Calculated properties

At the DFT (PBE) level, rock-salt NbC [Fm-3m] (+2.25% biaxial strain in the (001) plane, other dimensions held) shows a mean nearest-neighbor separation of 2.238 angstrom, a distance from niobium to the closest atom in its first coordination shell of 2.238 angstrom and a d_max from Nb to its first coordination shell of 2.288 angstrom.

According to DFT (PBE), ZnHgS2 [No. 156] (fixed CdHgS2 cell) has a mean nearest-neighbor separation of 2.512 angstrom and a mean distance between the zinc site and the 4 closest atoms of 2.520 angstrom.

At the DFT (PBEsol) level, an isolated sheet of ZrVSe2Te2 shows a mean nearest-neighbor separation of 2.604 angstrom, a thickness between the outermost atoms of 3.439 angstrom, a lattice parameter a of 3.624 angstrom, a lattice constant b of 6.280 angstrom and a mean distance between the vanadium site and the 6 closest atoms of 2.626 angstrom.

At the DFT (PBEsol) level, B2 MnNi [Pm-3m] (on the lattice of MnZn) shows a mean nearest-neighbor separation of 2.547 angstrom and a mean distance between the nickel site and the 8 closest atoms of 2.547 angstrom.

According to DFT (PBE), an isolated sheet of BiSbS3 has a mean nearest-neighbor separation of 2.643 angstrom, a thickness between the outermost atoms of 6.567 angstrom, a lattice parameter a of 3.969 angstrom, a lattice constant b of 7.078 angstrom and a mean distance between the S site and its first-shell neighbors of 2.854 angstrom.

At the DFT (PBEsol) level, a sheet of WNbTe4 shows a mean nearest-neighbor separation of 2.735 angstrom, a thickness between the outermost atoms of 3.840 angstrom, a lattice parameter a of 3.545 angstrom, a lattice constant b of 6.143 angstrom and a mean distance between the tungsten site and the 6 closest atoms of 2.734 angstrom.

At the DFT (PBEsol) level, Sn2SeTe [No. 166] (fixed Ge2SeTe cell) shows a mean nearest-neighbor separation of 2.832 angstrom and a mean distance between the tin site and the 6 closest atoms of 2.868 angstrom.

According to DFT (PBE), delta-MoN [P63mc] (+1% uniaxial strain along [0001], other dimensions held) has a mean nearest-neighbor separation of 2.154 angstrom, a distance from molybdenum to the closest atom in its first coordination shell of 2.138 angstrom and a d_max from Mo to its first coordination shell of 2.240 angstrom.

At the DFT (PBE) level, SiCu3 [Pm-3m] (on the lattice of PtCu3) shows a mean nearest-neighbor separation of 2.641 angstrom and a mean distance between the silicon site and the 12 closest atoms of 2.641 angstrom.

At the DFT (PBE) level, MnRuPtCo [No. 99] (fixed MnFePtCo cell) shows a mean nearest-neighbor separation of 2.512 angstrom and a mean distance between the ruthenium site and the 13 closest atoms of 2.734 angstrom.

According to DFT (PBE), Ba2BiNbO6 [No. 123] (fixed Sr2BiNbO6 cell) has a mean nearest-neighbor separation of 2.244 angstrom and a mean distance between the barium site and the 12 closest atoms of 3.021 angstrom.

At the DFT (PBEsol) level, GaSbP2 [No. 46] (fixed GaAlP2 cell) shows a mean nearest-neighbor separation of 2.425 angstrom and a mean distance between the antimony site and the 4 closest atoms of 2.693 angstrom.

At the r²SCAN+D3(BJ) level, Bi2O3 (bismuth(III) oxide) [No. 227] (ε_biax = +1% in the (111) plane, all other strains zero) shows a mean nearest-neighbor separation of 2.116 angstrom, a distance from oxygen to the closest atom in its first coordination shell of 2.115 angstrom and a d_max from O to its first coordination shell of 2.117 angstrom.

According to DFT (PBE), H4NF [No. 186] (shear strain of +4.5% between the [1-100] and [0001] directions) has a mean nearest-neighbor separation of 1.152 angstrom, a distance from fluorine to the closest atom in its first coordination shell of 1.655 angstrom and a d_max from F to its first coordination shell of 1.679 angstrom.

At the DFT (PBE) level, AgFeGa4Se8 [No. 5] (shear strain of +6.75% between the [010] and [100] directions) shows a mean nearest-neighbor separation of 2.434 angstrom, a distance from silver to the closest atom in its first coordination shell of 2.633 angstrom and a d_max from Ag to its first coordination shell of 2.649 angstrom.

According to DFT (PBEsol), HfSnS4 [No. 65] (ε_biax = +1.5% in the (001) plane, all other strains zero) has a mean nearest-neighbor separation of 2.509 angstrom, a distance from sulfur to the closest atom in its first coordination shell of 2.498 angstrom and a d_max from S to its first coordination shell of 2.691 angstrom.